Sr$_{2}$Ag$_{4}$In$_{5}$ in Immm / DFT-r2SCAN / electronic density of states at the Fermi level N(E$_{F}$) 0.37 per eV per atom
Ba2FePtO6 in Fm-3m / r²SCAN+U / electronic density of states at the Fermi level N(E$_{F}$) 0.33 per eV per atom
LaYIrPd in F$\bar{4}$3m / DFT-r2SCAN / electronic density of states at the Fermi level N(E$_{F}$) 0.56 per eV per atom
YCuGa$_{3}$ in I4mm / DFT-r2SCAN / electronic density of states at the Fermi level N(E$_{F}$) 0.24 per eV per atom
ThPaNi$_{2}$As$_{2}$ in P$\bar{3}$m1 / DFT-r2SCAN / electronic density of states at the Fermi level N(E$_{F}$) 0.73 per eV per atom
BaCaAuSi$_{3}$ in Fmmm / DFT-r2SCAN / electronic density of states at the Fermi level N(E$_{F}$) 0.14 per eV per atom
Sr2Cu4BiAs3 in P-4m2 / DFT-r2SCAN / electronic density of states at the Fermi level N(E$_{F}$) 0.26 per eV per atom
LaPd$_{6}$Al in P4/mmm / DFT-r2SCAN / electronic density of states at the Fermi level N(E$_{F}$) 0.39 per eV per atom
DyPdZn in P$\bar{6}$2m / DFT-r2SCAN / electronic density of states at the Fermi level N(E$_{F}$) 0.69 per eV per atom
Ba$_{2}$Ag$_{3}$Sn$_{6}$ in P$\bar{6}$2m / DFT-r2SCAN / electronic density of states at the Fermi level N(E$_{F}$) 0.37 per eV per atom
PtUSe4 in P2/m / r²SCAN+rVV10 / electronic density of states at the Fermi level N(E$_{F}$) 0.41 per eV per atom
LaPdZn$_{2}$Si in Imm2 / DFT-r2SCAN / electronic density of states at the Fermi level N(E$_{F}$) 0.44 per eV per atom